Simulation summary

[r2SCAN meta-GGA] monoclinic Zr3TiTe12 (Cm, no. 8) (remark: doubtful: it includes the strain energy of another functional's geometry): ZrTe3–TiTe3 mixing energy (P21/m endmembers as reference) = 5.450 meV/atom
[PET-OMat-S (machine-learned potential)] triclinic ZrTiTe6 (P-1, no. 2) (remark: doubtful: it includes the strain energy of another functional's geometry): ZrTe3–TiTe3 mixing energy (P21/m endmembers as reference) = 9.762 meV/atom